Q: What does mTASK give for CsK2Ag2H5 in C2/m?
A: The calculated VBM–CBM gap is 1.2 eV.

Q: What does rev-vdW-DF2 give for 2H-WTe2 in P63/mmc (-1% uniaxial strain along [0001])?
A: The wavenumber of the lowest-lying optical phonon at the Brillouin zone centre (negative if imaginary) is 24.39 1/cm, the directionally averaged lattice thermal conductivity κL at 300 K is 15.42 W m-1 K-1, the lattice thermal conductivity perpendicular to the c axis at 300 K is 21.67 W m-1 K-1, the κL,c(300 K) is 2.922 W m-1 K-1 and the mean κ_lat of the monoisotopic crystal at T = 300 K is 15.89 W m-1 K-1.

Q: What does LDA give for cubic magnesium germanide (remark: doubtful: the gap is so narrow that the bands may be crossed or inverted)?
A: The calculated minimum vertical band gap is 1.162 eV.
As measured, it has a smallest direct gap of 1.64 eV (antifluorite, E0 transition at k = 0, tentative assignment, electroreflectance).

Task: estimate the PET-OMat-S (machine-learned potential) result for Mg2LaAs2 in P-3m1, No. 164.
Answer: V/N 24 Å³ per atom